orthorhombic Bi2SiO5 [Cmc21, no. 36]; r²SCAN; computed band gap 3.31 eV
P2S7 [P21/c, no. 14], point defect F_S, site 4e at 0.45 0.1 0.62; r2SCAN+rVV10 with HSE06 band edges; zero phonon line (hole capture at charge -1) 1.53 eV; relaxation energy (hole capture at charge -1) 0.68 eV; mean phonon energy (hole capture at charge -1) 29 meV; lower bound on the Huang Rhys factor (hole capture at charge -1) 23.8; classical barrier to nonradiative capture (hole capture at charge -1) 0.26 eV; emission peak if radiative (hole capture at charge -1) 0.84 eV